Simulation summary

| crystal | space group | case | theory | largest long-lived d-shell local moment in the paramagnetic state [μ_B] | maximum short-time (τ = 0) d-shell moment [μ_B] | quasiparticle mass enhancement 1/Z |
|---|---|---|---|---|---|---|
| B2 RuTa | Pm-3m | P = 4.5 GPa | PBEsol+DMFT | 0.227 | 1.512 | 1.175 |
| Ni3P2 | P-4m2 | - | PBEsol+DMFT | 0.071 | 1.019 | 1.214 |